DFT results

r2SCAN on r2SCAN+rVV10 geometries predicts that an F atom (in F5Mo; bonded to Mo) of the adsorbed product of the step MoF6 → MoF5* + F* on clean Cu(111) (at a coverage of 1.14/nm²) (remark: may be in another magnetic state; the product may have lower forms) has an initial-state Bader charge of F (no core hole) of -0.54 e, a Bader charge on F in the core-hole state, including the charge of the hole of 0.02 e and an adsorbate Bader electron gain in the core-hole state (overstates charge transfer) of 0.96.
LAK on r2SCAN geometries gives an O atom (bonded to 1 Ga and 3 Zn; 3.75 Å from the defect) at an O vacancy (charge 0; the missing O was bonded to 1 Ga and 2 Zn; nearest metals Ga at 1.5 Å, Zn at 1.5 Å, Zn at 2.1 Å, Ga at 3.2 Å and Zn at 3.4 Å) in amorphous Ga-Zn-O with Ga:Zn = 1:2 (remark: such values missed their lab check; a learned potential made the glass) a ¹⁷O quadrupole coupling constant (C_Q) of 2.13 MHz.
HSE06 predicts that amorphous Ga2O3 with one O atom replaced by Cl (average over sites) (remark: a learned potential made the glass; not checked against measurements) has a reaction energy for filling the oxygen vacancy with ½Cl2 (charge state 0 → +1, Fermi level at the CBM, negative if favorable) of -0.35 eV.
r²SCAN predicts that the C54 TiSi2(001)/TiN(111) (N-terminated) coincidence interface with Sb at a substitutional Si site (solute coverage of one atom per 1.38 nm², surface unit cells matched 7:19, relative rotation 4.2°, -3.1% and -3.6% strain on TiN, a < b < c setting) (remark: this method missed its lab check; an idealized interface, with no sites tried inside the TiN; the host has moments that may be an artifact; the conductor would break within itself first; the fracture surfaces are metastable) has a solute-induced change in the work of separation per solute atom in the Rice-Wang model, solute on the TiSi2 side after fracture (negative = embrittling) of -1.30 eV and a solute effect on work of separation, ΔW_sep per unit area, solute on the TiSi2 cleavage surface of -0.15 J m-2.
HSE06 on r2SCAN geometries gives an O atom (bonded to 1 In, 2 Ga and 1 Zn; 3.56 Å from the defect) at interstitial H (charge +1; as a hydroxyl; nearest metals Ga at 2.3 Å, In at 2.6 Å, Ga at 2.8 Å, Ga at 2.8 Å and Ga at 2.9 Å) in a-In–Ga–Zn–O with cation ratio In:Ga:Zn = 1:2:1 (remark: such values missed their lab check; a learned potential made the glass) a ¹⁷O quadrupole coupling constant (C_Q) of 3.28 MHz.
rev-vdW-DF2 predicts that CCCH2CH2CH(O)CO adsorbed on Ir(100) (remark: this method missed its lab check) has a formation energy relative to CH4(g), H2O(g) and H2(g) of 5.59 eV.
HSE06 ΔSCF on r2SCAN+rVV10 geometries gives a Zr atom (in C9H17N2Zr; bonded to 2 N and 5 C, and to F of the surface) of reacted ZrCp(NMe2)3 (split into C9H17FN2Zr (with F from the slab, with no bond to the surface) and C2H6N (on Si)) on α-cristobalite SiO2(101) with 4.9 F per nm² (coverage 0.61 per nm²) (remark: not checked against measurements; other products may be lower; less sure for a transition metal in a compound) a Zr 3d5/2 CLS relative to gas-phase ZrCp(NMe2)3 reference (Zr bonded to 3 N and 5 C) of 1.00 eV.
rev-vdW-DF2 predicts that Al(CH3CH(CH2)CH3)2(dmap) adsorbed on Al/Cu-terminated θ-CuAl2(101) (dmap: 1-dimethylamino-2-propoxide) (remark: this method missed its lab check on binding energies) has a harmonic Gibbs free energy of adsorption at 10 Pa and 200 °C of -0.17 eV, a harmonic Gibbs free energy of adsorption at 10 Pa and 300 °C of 0.13 eV and a harmonic Gibbs free energy of adsorption at 10 Pa and 400 °C of 0.43 eV.
HSE06 (partly with r2SCAN force constants) + T-matrix and Boltzmann transport gives interstitial Li in C (space group Fd-3m) (neutral, 1 unpaired electron, 1e20 defects/cm³) (remark: the same calculation in r2SCAN missed its lab check; leaves out scattering by the defect's spin or reorientation; from a small supercell, whose images affect the defect strongly) a mean defect-induced phonon scattering rate at 4 THz of 0.12 ns⁻¹, a mean defect-induced phonon scattering rate at 6 THz of 0.66 ns⁻¹, a mean defect-induced phonon scattering rate at 8 THz of 2.4 ns⁻¹, a mean defect-induced phonon scattering rate at 12 THz of 21 ns⁻¹, a mean defect-induced phonon scattering rate at 16 THz of 99 ns⁻¹ and a mean defect-induced phonon scattering rate at 24 THz of 100 ns⁻¹.
r2SCAN+rVV10 gives the etch step (*Si)3Si(OH) + HCl(g) → (*Si)2SiCl(OH) + *SiH (HCl breaking the Si-Si back bond) on Si(111) surface with each topmost Si atom capped by a single OH (cell area 1.15 nm²) a ΔZPE_rxn (separated reactants → product) of 0.06 eV.
r2SCAN+rVV10 gives La,Mo-codoped polar orthorhombic Hf0.5Zr0.5O2 (Pca2₁) with 12.5% La and 6.25% Mo on the cation sites (zero stress, single Hf13Zr13La4Mo2O64 SQS, single domain, axis 1 ∥ long axis, axis 3 ∥ P (fluorite reference)) a piezoelectric tensor component e33 at fixed internal coordinates of 0.57 C/m2, an internal-strain term of e33 of -2.48 C/m2 and a C33 at fixed internal atomic coordinates of 414 GPa.
r2SCAN ΔSCF on HSE06 geometries predicts that an Al atom (bonded to 3 O at 1.78 to 1.86 Å and 1 Al at 2.67 Å; 1.6 Å from the defect's centre; 4.0 Å into the amorphous Al2O3 from the interface) at an O vacancy (charge -2; 5.2 Å into the amorphous Al2O3 from the interface) in a stack of amorphous Al2O3/amorphous SiO2 heterostructure (remark: atoms' shifts narrowly missed their lab check; one small model of the interface; the frozen core made Al's shifts 12% off in test molecules) has an Al 2p core-level shift relative to the same atom in the defect-free structure of -2.55 eV.
rev-vdW-DF2 predicts that the band of the rock of CH2 bonded to C and three Ru (one mode per cell) at the reacting site before the step Et* → CH2=CH2* + H* (earlier: Et is adsorbed alone) on clean Ru(0001) (1.0 nm² surface cell) (remark: such values missed their lab check in r2SCAN+rVV10) has an ω_harm of 596 cm-1.
ωB97M-V//r2SCAN+rVV10 gives the reaction Al* + 3 F* + 2 pyridine(g) → Al vacancy + AlF3(py)2(g) (py = pyridine) at a top Al atom (originally bonded to 5 F) on α-phase AlF3(11-20) (1.39 nm² supercell) (remark: not checked against measurements) a ΔE_rxn per atom removed (overall reaction) of 1.28 eV.
transition-state theory on ωB97M-V//r2SCAN+rVV10 predicts that the reaction O-H* + O-InMe(dmp)* → (O)2In(dmp)* + CH4 (later ligand exchange; following O-H* + InMe2(dmp) → O-InMe(dmp)* + CH4; the grafted In is bonded to one O and one OH of the surface; dmp = 3-dimethylaminopropyl) on hydroxylated bixbyite In2O3(111), with 3.4 bridging OH per nm² (1.78 nm² cell) (remark: r2SCAN+rVV10 missed its lab check on barriers; a lower path may exist; may be largely strain) has a log10 k (k in s⁻¹) at 100 °C of -12.3, a log10 k (k in s⁻¹) at 200 °C of -6.8, a log10 k (k in s⁻¹) at 300 °C of -3.2 and a log10 k (k in s⁻¹) at 400 °C of -0.7.
HSE06 ΔSCF on r2SCAN+rVV10 geometries gives a C atom (bonded to H, N and C; C-N 1.35 Å, C-C 1.37 Å) of intact adsorbed pyridine on AlN(0001) with 3/4 ML of F (1 ML = one per top-layer Al atom) (at a coverage of 1.00/nm²) (remark: not checked against measurements; the slab has an unscreened polarization field; a bond of the surface opens) a core-level C 1s binding-energy shift relative to C bonded to H, N and C in gaseous pyridine of 0.55 eV.
HSE06 gives Sn_{P} in ordered Ga0.75Al0.25P (space group P-43m) (alloy with an ordered atomic arrangement) (remark: not checked against measurements) a maximum stable charge state of 1 e and a minimum stable charge q_min of -1 e.
HSE06 predicts that B substituting for the Si atom at a dangling-bond site (three Si back bonds) near the Al2O3/Si(001) interface (0.9 Å deep in Si, interface 1, top Al2O3/Si(001) interface) (remark: one site in one model; shallow levels aren't counted) has an equilibrium trap charge state with EF at Ev of Si of 0.00 e and a q at EF = E_CBM of Si of -1 e.
r²SCAN gives the 14 O atoms (those within 4 Å of the defect) at an O vacancy (charge +2; the missing O was bonded to 2 In and 1 Zn; nearest metals Zn at 2.3 Å, In at 2.3 Å, In at 2.8 Å, In at 3.1 Å and In at 3.2 Å) in a-In–Ga–Zn–O with cation ratio In:Ga:Zn = 2:1:3 (remark: not checked against measurements; a learned potential made the glass; without the cell's charged background, about 0.2 eV higher per unit of positive charge) a mean O 1s binding energy shift in the initial-state approximation, relative to the same atoms without the defect of 0.04 eV.
RPBE on r2SCAN+rVV10 geometries predicts that a zero-bias MIM junction of FE Hf0.5Zr0.5O2(001) (Pca2_1) with Cu(111) on both sides (film thickness 8 cation planes, chemically ordered alloy, face-centered cubic copper strained in-plane to match the film, atomically sharp interfaces, single-domain state, P measured from cubic fluorite) (remark: the same calculation in HSE06 missed its lab check) has an electron SBH at the interface on the head side of the polarization vector of 2.49 eV and a hole Schottky barrier height with polarization pointing toward the interface of 1.68 eV.
r2SCAN+rVV10//rev-vdW-DF2 gives the reaction Rh(EtCp)(cod)* + O* → Rh(cod)* + cyclo[C(CH2CH3)CH(O)CHCHCH]* on Rh(100) (cod: 1,5-cyclooctadiene) (remark: the same calculation in rev-vdW-DF2 missed its lab check; an adsorbed state has a lower form, perhaps behind a barrier; only an estimate, as no saddle converged) an activation energy relative to the separately adsorbed reactants of 0.71 eV.
r2SCAN with HSE06 band edges gives Ni on Ti's site in Pb2ZrTiO6 (space group R3m) (remark: a charge may not be stable; the carriers may be the host's own; this method missed its lab check) a minimum stable charge q_min of -4 e.
harmonic transition-state theory on RPBE//rev-vdW-DF2 gives SiHOC(CH3)(CHC(CH3)(O))* → SiOC(CH3)(CHC(CH3)(O))* + H* on Sc/Si-terminated ScSi(010) (axes c < a < b) (remark: the barrier may be too low, as DFT didn't follow the whole path) a lg(k_fwd/s⁻¹) at 200 °C of 5.4, a lg(k_fwd/s⁻¹) at 300 °C of 6.8, a lg(k_fwd/s⁻¹) at 400 °C of 7.8 and a log10(k_rev/s⁻¹) at 300 °C, per site at unit coverages of 5.9.
PBE0-D3(BJ)//ωB97X-D3(BJ) gives the gas-phase abstraction Cu(N,N'-diisopropylacetamidinate) + O → Cu(CH3CH(CH3)NC(CH2)NCH(CH3)CH3) + OH (iPr-amd: N,N'-diisopropylacetamidinate) (remark: the same calculation in ωB97M-V missed its lab check on transition metals' reaction enthalpies) a ΔH of reaction at 298 K of -34.6 kJ/mol.
r2SCAN+rVV10 predicts that the etch step (*Ge)2(*SiH)Ge• + NF3(g) → (*Ge)2(*SiH)GeF + NF2(g) (the dangling bond taking F from NF3) on (2×1)-reconstructed Si0.5Ge0.5(100) surface with each dimer atom terminated by one hydrogen atom (cell area 1.22 nm²) (remark: one random arrangement of the alloy) has a vibrational zero-point correction to ΔE‡ with respect to the pre-reaction adsorption complex of -0.05 eV, a ZPE correction to ETS (referenced to the separated reactants) of -0.04 eV, a ZPE(adsorbed reactant state) − ZPE(separated reactants) of 0.02 eV and a zero-point energy correction to the reaction energy from separated reactants to separated products of -0.05 eV.
transition-state theory on r2SCAN+rVV10 gives the reaction Si-O + CH3OH → Si-OCH3 + H-O of one molecule with one Si-O bond in HfSiO4 with an amorphous structure (for one 1.6 Å Si–O bond chosen for a low-energy transition state, attacked Si bonded to 4 O, leaving O bonded to 1 Si and 1 Hf with a bond angle of 151°) (remark: not checked against measurements; a learned potential made the glass; other bonds change too; the search is unsure in glasses with a metal; the attacked bond doesn't fully break; no tunnelling or back reaction) a log10(r/s⁻¹) for the per-bond rate r at 400 °C and an equilibrium gas pressure of 1 bar of 1.6 and a log10(r/s⁻¹) for the per-bond rate r at 900 °C and an equilibrium gas pressure of 1 bar of 2.7.
r2SCAN+rVV10//rev-vdW-DF2 predicts that the reaction Si2H6* → 2 SiH3* on Ni/Si-terminated NiSi(111) precovered with 1.9 dmap per nm² (1.54 nm² cell, dmap: 1-dimethylamino-2-propoxide) (remark: the same calculation in rev-vdW-DF2 missed its lab check on clean surfaces' barriers; the layer has a lower arrangement that the search missed; the clean surface's cell may differ in width) has a transition-state energy relative to that on the clean surface, both referenced to the gas phase of -0.08 eV.
r2SCAN with HSE06 band edges gives Mo_{i} in rutile (titanium(IV) oxide) (remark: a lower state may be missing; less sure for a partly filled d or f shell; the host's gap is unsure; the guest may have taken a host atom's site) a transition level ε(4+/2+) measured from the VBM of 2.60 eV and a transition level ε(4+/2+) measured down from the CBM of 0.78 eV.
HSE06 (relaxed in HSE06) predicts that interstitial H in amorphous In-Hf oxide (In:Hf = 5:1) (mean over sites) (remark: a learned potential made the glass; probably too shallow; leaves out levels buried in the valence band, so may be too shallow) has a filled Kohn-Sham level of H relative to the conduction band minimum, charge -1 of -2.08 eV.
PW6B95-D3(BJ)//ωB97X-D3(BJ) gives Hf(CH3O)4 + HI → Hf(CH3O)3I + CH3OH (gas-phase protonolysis) (remark: the same calculation in ωB97M-V missed its lab check on transition metals' reaction enthalpies) a ΔH of reaction at 298 K of -27.5 kJ/mol.
rev-vdW-DF2 gives the band of the Hf-P stretch of P bonded to Hf and three In (mixed with the symmetric Hf-Cl stretch of Cl bonded to Hf and In; motion of the slab's own bonds; one mode per cell) at the reacting site after the step HfCl4 → HfCl3* + Cl* on bare InP(110) (1.5 nm² surface cell) (remark: not checked against measurements; the product may have lower forms) a surface-normal component of the infrared intensity per cell of 8.7 km/mol.
r2SCAN+rVV10 predicts that Al_Mo+V_S defect complex in free-standing 2H-MoS2 single layer (remark: not checked against measurements) has a formation energy when neutral (from fcc Al, bcc Mo and α-S) of 4.70 eV.